Simulation summary

PBEsol predicts that the band of the antisymmetric Si-N stretch of NH bonded to two Si (mixed with the bend of NH bonded to two Si; motion of the slab's own bonds; 9 modes per cell) on β-Si3N4(0001) with 6.0 F and 6.0 NH per nm² (1.5 nm² cell) (remark: not checked against measurements) has an IR band intensity per simulation cell (electric field along the surface normal) of 13 km/mol.

HSE06 ΔSCF gives an O atom (bonded to 2 Si at 1.63 to 1.66 Å with an angle of 130°; 3.4 Å from the defect's centre; 0.8 Å into the amorphous SiO2 from the interface) at a Si dangling bond (backed by three Si) (charge 0; spin moment 1 μB; 0.9 Å into the Si from the interface) in a stack of structural model 3 of SiO$_{2}$ on (001)-oriented Si (remark: atoms' shifts narrowly missed their lab check; one small model of the interface; the mean of any spin-split line) an O 1s BE shift (reference: mean peak position inside the amorphous SiO$_{2}$, defect absent) of -1.10 eV.

ωB97M-V/SMD//B3LYP-D4 gives TS1 for Ga–O bond cleavage in GaF$_{2}$(H$_{2}$O)-OGa(OH)$_{2}$(H$_{2}$O) (Ga$_{2}$O$_{3}$ cluster model) by aqueous HF$_{2}$⁻ (3 further explicit waters, etchant at 1 mol/L, a path on which the metal first binds the new group; at this point: Ga-F forms and H transfer) a Ga-O WBO (bond to leaving group) of 0.50, an intrinsic atomic orbital (IAO) charge on the Ga center of 1.43 e, an IAO charge on the leaving O of -0.82 e and a WBI of the forming Ga–F bond of 0.12.

LAK on r²SCAN geometries predicts that an O atom (bonded to 2 In and 2 Ga; 2.88 Å from the defect) at an O vacancy holding one H (charge +1; as H on metal; the missing O was bonded to 1 In, 1 Ga and 2 Zn; nearest metals Zn at 2.0 Å, Zn at 2.0 Å, Ga at 2.2 Å, In at 2.9 Å and Zn at 3.1 Å) in amorphous In-Ga-Zn oxide (In:Ga:Zn = 2:1:2) (remark: such values missed their lab check; a learned potential made the glass; includes a lasting rearrangement of the glass) has a ¹⁷O quadrupolar coupling constant C_Q of -2.65 MHz.

r²SCAN + Boltzmann transport with a constant relaxation time gives β-Pd$_{3}$Nb (r2SCAN structure, axes c < a < b) (remark: this method missed its lab check on Hall coefficients for a constant mean free path; a component's sign depends on the scattering that is assumed; so anisotropic that a polycrystal's value can lie far from the mean) an ordinary Hall effect (OHE) coefficient in a weak a-axis magnetic field at 295 K (negative for electrons) of 9.20 ×10⁻¹⁰ m³/C, a normal Hall coefficient at 295 K (low field along b, negative for n-type conduction) of 2.48 ×10⁻¹⁰ m³/C, a low-field ordinary Hall coefficient R$_{H}$ at 295 K for B ∥ c of 6.46 ×10⁻¹⁰ m³/C and an ordinary Hall effect (OHE) coefficient averaged over orientations at 295 K (weak field, negative for electrons) of 6.05 ×10⁻¹⁰ m³/C.

harmonic transition-state theory on rev-vdW-DF2 gives the reaction Al(C2H5)3Cl* + TiCl3* → Al(C2H5)2Cl* + Ti(C2H5)Cl3* on Al-terminated γ-TiAl(110) (remark: this method missed its lab check on barriers; the barrier may be too low, as DFT didn't follow the whole path) a log10 of the forward rate coefficient in s⁻¹ per surface site at 200 °C, for unit coverages of the reactants of 9.2, a log10 of the forward rate coefficient in s⁻¹ per surface site at 300 °C, for unit coverages of the reactants of 9.8, a log10 of the forward rate coefficient in s⁻¹ per surface site at 400 °C, for unit coverages of the reactants of 10.2 and a log10(k$_{rev}$/s⁻¹) at 300 °C, per site at unit coverages of 4.3.

ωB97M-V/SMD//B3LYP-D4 predicts that the aqueous cleavage of the B-N bond of B(NH2)(OH)-NHB(NH2)2 (a cluster model of boron nitride) by HF2⁻ (3 further explicit waters, etchant at 1 mol/L, associative path) (remark: this method missed its lab check) has a complexation free energy at 25 °C (reactant complex minus separated reactants) of 23.8 kJ mol⁻¹, a ΔG of TS1 for B-F bond formation at 25 °C with respect to the separate reactants of 52.9 kJ mol⁻¹, a ΔG of the first intermediate (adduct) vs. separated reactants at 25 °C of 1.5 kJ mol⁻¹, a G$_{rel}$ of the 2nd TS (H transfer, 25 °C, reference: reactants at infinite separation) of 49.6 kJ mol⁻¹, a G$_{rel}$ of intermediate 2 (adduct, 25 °C, reference: reactants at infinite separation) of 47.7 kJ mol⁻¹ and a free energy of adduct intermediate IM3 with respect to the isolated reactants at 25 °C of 25.7 kJ mol⁻¹.

r²SCAN-D4//ωB97X-D3(BJ) gives the gas-phase dissociative ionization e⁻ + 1,4-C6H4F2 → C6H3F2⁺ (SMILES Fc1[c]cc(F)cc1) + H + 2 e⁻ (parent molecule: 1,4-difluorobenzene) a 0 K thermochemical limit for the reaction of 13.67 eV.

one-shot HSE06 on r²SCAN+rVV10 orbitals and geometries gives an unsupported ultrathin film of alpha-phase Al$_{2}$O$_{3}$ (corundum, R-3c) consisting of 8 cation layers parallel to (01-12) (indexed on a 4.8 × 4.8 × 13.0 Å cell, with 1 × (O added as a peroxide) on each face per 24 Å² cell) (remark: not checked against measurements) a surface formation energy (mean of both faces, relative to the crystal and free O2 at 0 K) of 2.6 J/m², an excess energy over the bulk corundum-type α phase (space group R-3c) and isolated O$_{2}$ at 0 K of 495.5 meV per cation, an E$_{ads}$ per O bound as peroxide (vs. bare film + O$_{2}$, negative if favorable) of 1.231 eV and a change in ionization potential relative to the bare film (from the bulk VBM, averaged over both surfaces) of 1.47 eV.

ωB97M-V/SMD//B3LYP-D4 predicts that the second intermediate in the aqueous cleavage of the Si-N bond of Si(NH2)2F-NHSiH3 (a cluster model of silicon nitride) by water (3 further explicit waters, in pure water, associative path; at this point: adduct) has a Si-N WBO (bond to leaving group) of 0.76, an intrinsic atomic orbital (IAO) charge on the Si center of 1.81 e, an IAO charge on the leaving N of -1.19 e and a Wiberg bond order of the new Si–O bond of 0.67.

r2SCAN predicts that a boron-for-gallium substitution adjacent to a gallium-site vacancy in gallium nitride (GaN) (charge -3, C1 symmetry, local vibrational mode: the 2nd highest of 6 found about its light atoms, in a phonon gap) (remark: its lab check passed, but had no case like this; the defect has a further local mode, which wasn't calculated; further local modes may be missing) has a harmonic wavenumber of 496 1/cm and a harmonic vibrational frequency with the defect's ¹¹B replaced by ¹⁰B of 499 1/cm.

r²SCAN with semicore states predicts that an O atom (bonded to 2 In and 1 Ga at 1.80 to 2.34 Å) in amorphous InGaO_x (In/Ga = 3/1) (defect-free, quenched sample 3) (remark: such values missed their lab check; a learned potential made the glass) has a ¹⁷O quadrupolar coupling constant C_Q of 5.96 MHz.

LAK on r²SCAN geometries gives an O atom (bonded to 1 Ga and 2 Zn; to 1 Ga and 3 Zn without the defect; 3.98 Å from the defect) at interstitial H (charge +1; as a hydroxyl; nearest metals Zn at 2.5 Å, Zn at 2.7 Å, Zn at 2.8 Å, Ga at 2.8 Å and Ga at 3.1 Å) in amorphous GaZnO_x (Ga/Zn = 1/2) (remark: such values missed their lab check; a learned potential made the glass; includes a lasting rearrangement of the glass) a ¹⁷O quadrupolar coupling constant C_Q of -3.29 MHz.

r2SCAN gives S replacing Ru at the Σ9 (221) symmetric tilt boundary about [1-10] in CsCl-type RuAl (one solute atom per 0.80 nm²) (remark: not checked against measurements; the solute relaxes over 1 Å off that site) a minimum segregation energy over all sites, relative to a substitutional site in bulk RuAl (negative if bound) of -1.92 eV.

r²SCAN on PBEsol geometries predicts that randomly distributed O interstitials in cobalt aluminide (CoAl) (Pm-3m, #221) (2.8 per 100 lattice sites) (remark: the interstitials may not be on their most stable site) has an approx. Co share of PDOS(E$_{F}$) of 99 %, an approx. Al share of PDOS(E$_{F}$) of 0.0 % and an approx. O share of PDOS(E$_{F}$) of 0.0 %.

RPBE//rev-vdW-DF2 predicts that SiI$_{3}$N(CH$_{3}$)$_{2}$/t-MoSi$_{2}$(112) (Si-terminated) (remark: the same calculation in rev-vdW-DF2 missed its lab check) has an adsorption energy E$_{ads}$ (negative = bound) of 0.45 eV and a formation energy with respect to gaseous CH$_{4}$, NH$_{3}$, SiH$_{4}$, HI and H$_{2}$ of 0.66 eV.